{"formula": "C1 In5 N2 P2", "sg": "C2/m", "xc": "DFT (PBEsol)", "density ρ [g/cm³]": 7.054, "average nearest-neighbor distance [Å]": 2.348, "cell parameter a [Å]": 11.12, "cell length b [Å]": 5.095, "c-axis lattice parameter [Å]": 7.847, "interaxial angle β in the conventional cell [deg]": 134.3}
{"formula": "Ba1 Bi1 Br1 Ca1", "sg": "R-3m", "xc": "DFT (PBEsol)", "elastic-constant Debye temperature TD [K]": 157.3}
{"formula": "Ge3 N4 O3 Y2", "sg": "P-42_1m", "xc": "DFT (PBEsol)", "formation energy per atom [eV atom⁻¹]": -1.4}
{"formula": "Ba2Pd4AuSn3", "sg": "P-4m2", "xc": "DFT-LDA", "density of states within about 0.4 eV of the Fermi energy [states/eV per atom]": 0.541}
{"formula": "In2 Mg1 Se4", "sg": "P-42m", "case": "v_In^0 defect, periodic cell with 28 atoms", "xc": "r2SCAN meta-GGA", "average outward relaxation of the first-neighbor shell around the defect [Å]": -0.657, "maximum host-atom displacement [Å]": 0.919}
{"formula": "Cu1 Fe1 Pd2", "sg": "P4/mmm", "case": "v_Pd^0 defect, relative to the pure elements, supercell of 32 atoms", "xc": "DFT (PBEsol)", "E_f [eV]": 2.0}
{"formula": "Ba1 La4(101) surface", "sg": "I4/mmm", "case": "11.0 Å thick film", "xc": "r2SCAN meta-GGA", "vacuum work function [eV]": 2.7}
{"formula": "La4 Pt1 S2 Se1", "sg": "P2/m", "case": "I_Se defect, site fraction 1/4", "xc": "DFT (PBEsol)", "density of states within about 0.4 eV of the Fermi energy [states/eV per atom]": 0.638}
{"formula": "FeAuSb4", "sg": "P21/c", "xc": "DFT (PBEsol)", "bulk modulus [GPa]": 94}
{"formula": "Fe1 Pd1 Pt3", "sg": "Cm", "xc": "EAM (force field)", "transverse sound velocity vt of the polycrystalline aggregate [km/s]": 2.014, "elastic-constant Debye temperature TD [K]": 280.6}
{"formula": "ordered Hf0.5Zr0.5As0.5P0.5", "sg": "P6_3mc", "case": "Ti_Zr defect, site fraction 1/8", "xc": "OFR2", "remark": "doubtful: it includes the strain energy of another functional's geometry", "substitution energy [eV]": 0.7}
{"formula": "Ag6 Au2 Mn1(001) surface", "sg": "C2/m", "case": "12.1 Å thick film", "xc": "r2SCAN+rVV10", "vacuum work function [eV]": 4.3}